Computed values

SnV3O8 (space group P2) was studied in LDA, where its calculated band-gap energy equals 0.00 eV. Within HSE, MnTiTe4 (space group P-3m1) ((0001) in-plane biaxial strain of +3%, no out-of-plane cell relaxation) is found to have a calculated band-gap energy of 0.00 eV. Within WC, NbCdO3 (space group R-3) is found to have a calculated band-gap energy of 0.00 eV. Within HSE, Cu2SiSe4 (space group I-42m) (+0.8% biaxial strain in the (110) plane) is found to have a calculated band-gap energy of 0.00 eV.